Within PET-OMat-S (machine-learned potential), a neutral vacancy on the magnesium sublattice (VMg) in ordered K0.5Na0.5MgBi in P4mm (vs. pure elements, 24 atoms/cell) is found to have an energy of formation of 1.72 eV. Within SevenNet-l3i5+D3(BJ) (machine-learned potential), a neutral bismuth-on-tellurium antisite defect (BiTe) (next to 2 Bi and 1 Sb) in a sheet of ordered BiSbS1.5Te1.5 (vs. pure elements, 20 atoms/cell) is found to have an energy of formation of 0.80 eV. Within PET-OMat-S (machine-learned potential), a neutral copper-on-nickel antisite defect (CuNi) (site 3 of 3) in CuNi4P3Y2 in P-4m2 (vs. pure elements, 40 atoms/cell) is found to have an energy of formation of 0.74 eV. Within r2SCAN meta-GGA, a neutral vanadium-on-iron antisite defect in FeMoV2 in P4/mmm (vs. pure elements, 32 atoms/cell) is found to have an energy of formation of -0.41 eV.